Calculated properties

ordered In0.25Ga0.75P0.75Sb0.25 [P3m1, No. 156], at 3 gigapascals
functional: r2SCAN
volumetric strain: -3.860 %

Hf2ZrSe4Te2 [P3m1, No. 156], at 2 gigapascals
functional: r²SCAN+rVV10
volumetric strain: -5.478 %

ordered Cd0.5Zn0.5SnAs2 [I-4, No. 82], at 3 gigapascals
functional: r2SCAN
volumetric strain: -4.496 %

MgZnO2 [P-4m2], at 10 GPa
functional: r2SCAN
volumetric strain: -6.059 %

Cu2ZnBr4 [P-42m, No. 111], at 3 gigapascals
functional: HSE06
volumetric strain: -9.522 %

W3VSi2C6 [P3m1, No. 156], at 5 gigapascals
functional: r2SCAN
volumetric strain: -2.058 %

15R-SiC [R3m], at 10 GPa
functional: r2SCAN
volumetric strain: -3.981 %

Sn2SiS2Se4 [P3m1, No. 156], at 2 gigapascals
functional: HSE06+D3
volumetric strain: -6.958 %

VTiCN [R3m, No. 160], at 2.5 gigapascals
functional: r2SCAN
volumetric strain: -0.812 %

Sn4SSeTe2 [R-3m], at 6 GPa
functional: r2SCAN
volumetric strain: -9.479 %

CoI3 [R-3, No. 148], at 3 gigapascals
functional: r²SCAN+rVV10
volumetric strain: -10.08 %

LaYCN2O2 [P3m1, No. 156], at 10 gigapascals
functional: HSE06
volumetric strain: -7.126 %

YTi2N3 [I4/mmm], at 1.5 GPa
functional: r2SCAN
volumetric strain: -0.670 %

scheelite-type PbMoO4, at 3 gigapascals
functional: r2SCAN
volumetric strain: -3.615 %

ordered Ga0.5Al0.5N [P4/nmm, No. 129], at 8 gigapascals
functional: r2SCAN
volumetric strain: -2.849 %

Mg4IrCu [I422], at 10 GPa
functional: r2SCAN
volumetric strain: -10.24 %